According to HSE06 hybrid DFT, the (110) Sc2ZrPd3 surface in P4/mmm (9.1 Å thick film) has a workfunction of 3.6 eV.

According to SCAN+rVV10, the (10-10) surface of YbAuSb in P63mc (12.1 Å film) has a workfunction of 4.3 eV.

According to r2SCAN meta-GGA, the (101) surface of Ir3Si in I4/mcm (8.7 Å film) has a workfunction of 5.1 eV.

At the HSE06 hybrid DFT level, the (100) Ta2NbW5 surface in I4/mmm (4.5 Å thick film) shows a workfunction of 4.7 eV.

According to r2SCAN meta-GGA, the (101) LaNi4Ge2 surface in I4/mcm (10.5 Å thick film) has a workfunction of 3.6 eV.

At the BEEF-vdW level, the (100) Ca2Pd2Ga surface in C2/c (19.1 Å thick film) shows a workfunction of 3.3 eV.

At the DFT (PBEsol) level, a film with its surfaces parallel to the (110) planes of ThSb (around 11 angstroms thick, outermost thorium swapped out for gadolinium) shows a workfunction of 4.0 eV.

At the HSEsol level, the (10-10) surface of Mn6Ge2P in P-62m (10.9 Å film) shows a workfunction of 4.3 eV.

According to SOGGA, a (010) film of Nb3WMo2 (about 8 Å thick ({100} on the underlying tetragonal axes), with Re for the outermost Mo) has a workfunction of 3.9 eV.

According to r2SCAN meta-GGA, the (110) Mg2NiAg surface in Fm-3m (8.9 Å thick film) has a workfunction of 4.0 eV.

At the HSEsol level, the (110) Au4Si surface in I-42m (12.0 Å thick film) shows a workfunction of 4.6 eV.

According to OFR2, the (111) surface of ScRh3 in Pm-3m (4.5 Å film) has a workfunction of 4.4 eV.